{"formula": "TiBr4 + GeH2 → Ti(GeH2Br)Br3 (insertion, gas phase)", "xc": "PW6B95-D3(BJ)//ωB97X-D3(BJ)", "remark": "the same calculation in ωB97M-V missed its lab check on activation energies", "ΔH‡(298 K) relative to separated reactants on the singlet surface [kJ/mol]": -32.2}
{"formula": "gas-phase ligand exchange Ir(hfac)(CO)2 + BH3 → IrH(CO)2 + BH2OC(CF3)(CHC(CF3)(O))", "case": "hfac: hexafluoroacetylacetonate", "xc": "transition-state theory with Eckart tunneling on PW6B95-D3(BJ)//ωB97X-D3(BJ)", "remark": "not checked against measurements; overstated, as the saddle lies below the reactants", "log10(k∞/cm³ molecule⁻¹ s⁻¹) at 100 °C": -14.2, "log10(k∞/cm³ molecule⁻¹ s⁻¹) at 200 °C": -14.0, "log10(k∞/cm³ molecule⁻¹ s⁻¹) at 300 °C": -13.9, "log10(k∞/cm³ molecule⁻¹ s⁻¹) at 400 °C": -13.7}
{"formula": "w-aluminium nitride", "case": "Ca-Mg pair (CaAl–MgAl), charge 0, spin 1, about Cs symmetry, nucleus: N with 3 Al at 1.92 to 1.94 Å and 1 Ca at 2.22 Å, with the most spin", "xc": "r2SCAN on HSE06 geometries", "remark": "the ground state is unsure", "¹⁴N quadrupole coupling constant e²qQ/h [MHz]": 4.53, "Voronoi atomic spin population ρ [electrons]": 0.686}
{"formula": "monoclinic HfO2", "sg": "P21/c", "case": "Lu on Hf's site next to Sc on Hf's site, charge -1, spin 1/2, about C1 symmetry, nucleus: Lu with 7 O at 2.14 to 2.33 Å, part of the defect, 2.24 Å from the atom with the most spin", "xc": "hybrid DFT (HSE06)", "remark": "this charge is never the stable one", "Voronoi atomic spin population ρ [electrons]": -0.001, "PAW-sphere s spin population of the atom [electrons]": -0.001, "p-projected spin magnetization within the atom's PAW sphere [electrons]": -0.001, "d-orbital spin population in the atom's PAW sphere [electrons]": -0.006, "Nf↑ − Nf↓ in the atom's PAW sphere [electrons]": 0.004}
{"formula": "α-cristobalite SiO2(101) with 4.9 single silanols per nm²", "case": "band of the bend of OH bonded to Si (the higher in wavenumber of 2 such; one mode per cell) at the reacting site after the step O-H* + SiMe3(OMe) → O-SiMe2(OMe)* + CH4, 1.6 nm² cell", "xc": "r2SCAN+rVV10", "remark": "not checked against measurements; the product may have lower forms", "IR intensity per cell from the dynamic dipole normal to the surface [km/mol]": 2.2}
{"formula": "monoclinic zirconium oxide", "sg": "#14", "case": "Se-for-O substitution (SeO), O site surrounded by 3 Zr atoms averaging 2.09 Å away, m_tot(q = +8) = 0 μB, m_tot(q = +7) = 1 μB", "xc": "hybrid DFT (HSE06)", "remark": "it has rearranged away from the named sites; one charge is never the lowest (negative U); an unsure charge correction; the host also self-traps holes; such barriers missed their lab check, and real ones can be far lower", "hole capture barrier Eb (classical, CCD, initial charge state q = +7) [eV]": 0.13, "Marcus barrier height for hole trapping at the defect with charge +7 [eV]": 0.09}
{"formula": "hexagonal lanthanum(III) oxide", "case": "Cr-for-La substitution (CrLa), charge +1, spin 1, about C3v symmetry, nucleus: Cr with 4 O at 1.77 to 1.82 Å, part of the defect and with the most spin", "xc": "hybrid DFT (HSE06)", "Voronoi atomic spin population ρ [electrons]": 1.895, "PAW-sphere s spin population of the atom [electrons]": 0.018, "p-projected spin magnetization within the atom's PAW sphere [electrons]": 0.007, "d-orbital spin population in the atom's PAW sphere [electrons]": 1.875}
{"formula": "thermal ALD of Rh on Rh(211) from Rh(acac)(cod), then H2", "case": "doses: 10 Pa for 2 s then 100 Pa for 10 s, with 5 s purges, acac: acetylacetonate, cod: 1,5-cyclooctadiene", "xc": "a mean-field microkinetic model on r2SCAN+rVV10//rev-vdW-DF2 (worse than guessing on published processes)", "remark": "this model missed its lab check; every site acts as a step edge in the model; the precursor already loosens a ligand as it lands; the model has no sink for the precursor's carbon, so any that stays limits growth; the slab's lower magnetic state isn't used", "lower limit of the ALD temperature window (scanned from 50 to 400 °C) [°C]": 300}